We ran r2SCAN on Ge3Hf14N12 (P-6m2, hexagonal) and found that its crystal density is 12.84 g/cc, its formation energy ΔE_cp relative to the most competing phases is 81 meV atom⁻¹, its cohesive energy is 7.06 eV/atom and its total density of states (TDOS) at E_F is 0.29 per eV per atom.
When C40 CrSi2 is calculated with r2SCAN, the crystal density is 5.17 g/cc, the formation energy ΔE_cp relative to the most competing phases is 21 meV atom⁻¹ and the cohesive energy is 4.52 eV/atom. When it is measured, the density is 4910 kg/m³ (C40).
When AsO3Sc (Pnma, orthorhombic) is calculated with r2SCAN, the crystal density is 4.68 g/cc, the formation energy ΔE_cp relative to the most competing phases is 77 meV atom⁻¹ and the cohesive energy is 5.54 eV/atom.
When F20MgMo3 (P-3, trigonal) is calculated with r2SCAN+U+rVV10, the crystal density is 3.74 g/cc and the formation energy ΔE_cp relative to the most competing phases is 46 meV atom⁻¹.
When AsGe23O72Si11Tl (P1, triclinic) is calculated with r2SCAN, the crystal density is 3.48 g/cc, the formation energy ΔE_cp relative to the most competing phases is 90 meV atom⁻¹ and the cohesive energy is 5.30 eV/atom.
When MgTe (R-3, rhombohedral) is calculated with r2SCAN+rVV10, the crystal density is 3.36 g/cc, the formation energy ΔE_cp relative to the most competing phases is 95 meV atom⁻¹ and the cohesive energy is 3.09 eV/atom. As measured, MgTe (phase not stated) has a density of 3.86 g/cm³ and a cohesive energy of 2.86 eV per atom (heats of formation).
We ran r2SCAN on BBa3C25F5La (P3, trigonal) and found that its crystal density is 3.87 g/cc, its formation energy ΔE_cp relative to the most competing phases is 35 meV atom⁻¹, its cohesive energy is 6.96 eV/atom and its total density of states (TDOS) at E_F is 0.19 per eV per atom.
When alpha-BiNbO4 is calculated with PBEsol, the crystal density is 7.33 g/cc and the formation energy ΔE_cp relative to the most competing phases is 6 meV atom⁻¹. Measurements on BiNbO4 (phase not stated) find a density of 7.297 g/cm³ (from XRD lattice parameters).
When Ba2Ga2O12Sr2TeTi (R-3m, rhombohedral) is calculated with r2SCAN, the crystal density is 6.01 g/cc and the cohesive energy is 5.31 eV/atom.
When BrCa2N (R-3m, rhombohedral) is calculated with r2SCAN, the crystal density is 3.56 g/cc, the formation energy ΔE_cp relative to the most competing phases is -126 meV atom⁻¹ and the cohesive energy is 4.22 eV/atom.
We ran r2SCAN on CdP2Si chalcopyrite and found that its crystal density is 3.96 g/cc, its formation energy ΔE_cp relative to the most competing phases is -114 meV atom⁻¹ and its cohesive energy is 3.42 eV/atom. As measured, it has a density of 4 g/cm³ (chalcopyrite).
When Bi2Se4Sr (R-3m, rhombohedral) is calculated with vdW-DF-cx, the crystal density is 6.74 g/cc and the formation energy ΔE_cp relative to the most competing phases is 34 meV atom⁻¹.
We ran r2SCAN on NaGa2HfSiN5 (Pm) and found that its crystal density is 6.28 g/cc, its formation energy ΔE_cp relative to the most competing phases is 120 meV atom⁻¹ and its cohesive energy is 5.18 eV/atom.
When S8Zr21 (I4/m, tetragonal) is calculated with r2SCAN, the crystal density is 6.28 g/cc, the formation energy ΔE_cp relative to the most competing phases is 12 meV atom⁻¹, the cohesive energy is 5.96 eV/atom and the total density of states (TDOS) at E_F is 0.72 per eV per atom.
When Au2Bi3NiTl3 (P-62m, hexagonal) is calculated with PBEsol, the crystal density is 13.05 g/cc, the formation energy ΔE_cp relative to the most competing phases is 32 meV atom⁻¹ and the total density of states (TDOS) at E_F is 0.29 per eV per atom.
When CaCuH5Sr (Ama2, orthorhombic) is calculated with r2SCAN+rVV10, the crystal density is 3.26 g/cc, the formation energy ΔE_cp relative to the most competing phases is 1 meV atom⁻¹ and the cohesive energy is 3.03 eV/atom.
When N3Ti2W2 (I4/mmm, tetragonal) is calculated with r2SCAN, the crystal density is 11.24 g/cc, the formation energy ΔE_cp relative to the most competing phases is 156 meV atom⁻¹, the cohesive energy is 6.76 eV/atom and the total density of states (TDOS) at E_F is 0.32 per eV per atom.
When CaYPt2 (P4/mmm) is calculated with r2SCAN, the crystal density is 10.19 g/cc, the formation energy ΔE_cp relative to the most competing phases is 27 meV atom⁻¹, the cohesive energy is 5.54 eV/atom and the total density of states (TDOS) at E_F is 0.40 per eV per atom.
When Mg2Se3Sn (C2/c, monoclinic) is calculated with r2SCAN, the crystal density is 4.85 g/cc, the formation energy ΔE_cp relative to the most competing phases is 80 meV atom⁻¹ and the cohesive energy is 3.43 eV/atom.
When AlCoLa (Pnma, orthorhombic) is calculated with r2SCAN, the crystal density is 6.44 g/cc, the formation energy ΔE_cp relative to the most competing phases is 140 meV atom⁻¹ and the cohesive energy is 4.31 eV/atom.
We ran r2SCAN on C5HfScW3 (P3m1, trigonal) and found that its crystal density is 12.63 g/cc, its formation energy ΔE_cp relative to the most competing phases is 29 meV atom⁻¹, its cohesive energy is 7.69 eV/atom and its total density of states (TDOS) at E_F is 0.36 per eV per atom.
When MgZr16HgC8Te6 (P-6) is calculated with r2SCAN, the crystal density is 7.23 g/cc, the formation energy ΔE_cp relative to the most competing phases is 36 meV atom⁻¹, the cohesive energy is 6.17 eV/atom and the total density of states (TDOS) at E_F is 0.29 per eV per atom.
When Ag2Nb3S6 (Cmc2_1, orthorhombic) is calculated with r2SCAN, the crystal density is 5.31 g/cc, the formation energy ΔE_cp relative to the most competing phases is 1 meV atom⁻¹, the cohesive energy is 4.91 eV/atom and the total density of states (TDOS) at E_F is 0.32 per eV per atom.
We ran r2SCAN on AgCuPd2 (P4/mmm, tetragonal) and found that its crystal density is 10.89 g/cc, its formation energy ΔE_cp relative to the most competing phases is 14 meV atom⁻¹, its cohesive energy is 3.82 eV/atom and its total density of states (TDOS) at E_F is 0.45 per eV per atom.